crystal; case; theory; remark; Arrhenius activation energy of molecular desorption at 250 °C [eV]; log10(k_des/s⁻¹) for molecular desorption at 150 °C; log10(k_des/s⁻¹) for molecular desorption at 250 °C
amorphous SiO2 with 4.1 OH/nm²; "(benzene)(1,3-cyclohexadiene)ruthenium adsorbed on a full inhibitor layer of acetic acid (bound by AcOH + OH* → C2H3O2* + H2O; 3.4 per nm²), less one molecule per cell,, lateral cell area: 1.45 nm²"; transition-state theory on rev-vdW-DF2//r2SCAN+rVV10; "not checked against measurements; one patch of a glass that a learned potential made; the slab has a lower form; with estimated vibrations"; 0.56; 11.2; 12.5